Calculations on CH₃C(CH₃)N* → CH₃C(CH₂)N* + H* on Mo(110) with RPBE//rev-vdW-DF2 (remark: not checked against measurements) yield a surface reaction energy ΔE, each adsorbate in its own cell of -0.49 eV.
With rev-vdW-DF2, we obtain for SiOC(CH₃)(CHC(CH₃)(O))(a) fragmentation to acac(a) + Si(a) on (101̄1)-oriented ruthenium (acac: acetylacetonate) (remark: not checked against measurements) a surface reaction energy ΔE, each adsorbate in its own cell of -0.49 eV.